formula & space group & system & functional & mean in-plane tensile surface stress [N/m] \\
\hline
HfS$_{3}$ & Cmcm, No. 63 & (130) facet, terminated by S over S and HfS & r²SCAN+rVV10 & 0.4 \\
F$_{2}$NiPt & R-3m, No. 166 & (01-111) facet, terminated by a half-occupied layer of Pt over F & r²SCAN+rVV10 & -1.0 \\